Computed values

Calculations on a t-HfO2 (112) slab in vacuum (P42/nmc, 8 cation layers) (indexed on a 3.6 × 3.6 × 5.2 Å cell, with 1 × (O replaced by NH) on each face per 36 Å² cell) with r2SCAN on r2SCAN+rVV10 geometries (remark: not checked against measurements; it may have no barrier to the lower form; sensitive to the arrangement of H; only metastable) yield a magnitude of the difference between its faces' vacuum levels of 0.00 eV.

With r2SCAN meta-GGA, we obtain for an O atom (bonded to 2 In and 1 Ga; to 3 In and 1 Ga without the defect; 3.09 Å from the defect) at an O vacancy (charge +2; the missing O was bonded to 3 In and 1 Zn; nearest metals In at 2.4 Å, In at 2.6 Å, Zn at 2.6 Å, In at 2.7 Å and In at 3.3 Å) in amorphous In-Ga-Zn oxide (In:Ga:Zn = 4:1:1) (remark: not checked against measurements; a learned potential made the glass; without the cell's charged background, about 0.2 eV higher per unit of positive charge; with the core hole its sign may differ) an initial-state O 1s binding-energy shift (relative to its element's mean in the defect-free film) of -0.14 eV and an initial-state O 1s binding-energy shift (relative to the same atom without the defect) of 0.32 eV.

With ωB97M-V//ωB97X-D3(BJ), we obtain for gaseous PtI2 (name: platinum diiodide) (remark: not checked against measurements; the ion may have a lower form) an adiabatic ionization energy of 9.27 eV.

Calculations on a Cl atom (bonded to Mo) of intact adsorbed MoOCl4 on bare NiSi (010) substrate (Pnma axes, b < a, c) (coverage 0.89 per nm²) with PBEsol ΔSCF on r2SCAN+rVV10 geometries (remark: not checked against measurements; the thin slab distorts; the surface is metastable, as it has a lower form; at best metastable, as a reacted form is lower; a charge-transfer final state, so the main line may lie higher) yield a core-level Cl 2p3/2 binding-energy shift (relative to Cl bonded to Mo in gaseous MoOCl4, after adding the adsorbate-free surface's work function) of -3.49 eV.

Calculations on the Σ5 (430)/(100)[001] asymmetric tilt grain boundary in fcc Ir with RPBE (remark: the same calculation in r2SCAN missed its lab check) yield a grain boundary energy of 1.661 J/m².

With CCSD(T)//ωB97X-D3(BJ), we obtain for gaseous Co(NH2) (name: amidocobalt) (remark: not checked against measurements) a vertical ionization energy of 7.40 eV, an adiabatic ionization energy of 7.25 eV, a vertical electron affinity of 1.02 eV, an adiabatic electron affinity of 1.06 eV and an anion vertical detachment energy of 1.08 eV.

Calculations on hcp Ru(10-10) under a thin melt-quenched Al2O3 layer (layer of 49 atoms per nm², mean of 2 samples, cut with its top layer 0.78 Å above the next, 92 Å² surface cell) with r2SCAN meta-GGA (remark: not checked against measurements; a learned potential made the layer) yield a fraction of reflected electrons that keep their in-plane wavevector of 0.44 and a fraction of electrons reflected into another band of 0.61.

With HSE06 + Boltzmann transport with a constant mean free path, we obtain for La6Ge3I5 (C2/m) (r2SCAN structure, axes b < c < a) (remark: the same calculation in r2SCAN missed its lab check; without dispersion, so weakly bound layers or chains may lie too far apart; so anisotropic that a polycrystal's value can lie far from the mean) an apparent carrier density from the size of the mean Hall coefficient at 295 K of 0.227 ×10²² cm⁻³ and a Hall mobility at 295 K per nm of mean free path of 3.73 cm²/(V s).